Calculated properties

compound	symmetry	case	method	remark	surface energy σ [J/m^2]
(001)-oriented ThNi2Sn2 surface	No. 129	nonmagnetic calculation	r²SCAN	-	1.4
(11-21)-oriented Hf2CoAl3 surface	No. 194	-	r²SCAN	-	2.1
(11-20)-oriented Nb7Zn6 surface	No. 166	-	r²SCAN	-	2.2
(213)-oriented TaFe2B2 surface	No. 139	-	r²SCAN	-	3.1
(110)-oriented Ga3V(NO2)4(NO3)16 surface	No. 5	-	r2SCAN+rVV10	perhaps lowered by a distortion	0.2
(0001)-oriented YPt2In surface	No. 194	-	r²SCAN	-	1.3
Na2NiVF7	Imma	(110) surface	r²SCAN	may be polar	0.6
(111)-oriented cubic dicalcium stannide surface	-	-	r2SCAN+rVV10	-	0.6